Computed values

r2SCAN+rVV10 predicts that trigonal Br6CdCsIr (space group P312) has a Br 4p orbital occupancy per atom of 5.4 and a centre of gravity of the occupied Br 4p states with respect to the top of the valence band of -2.46 eV.

DFT (r2SCAN) gives trigonal Ba3O9Pt2Y (space group P-3m1) an O 2p orbital occupancy per atom of 5.1 and a normalized first moment of the occupied O 2p projected density of states about EF of -2.85 eV.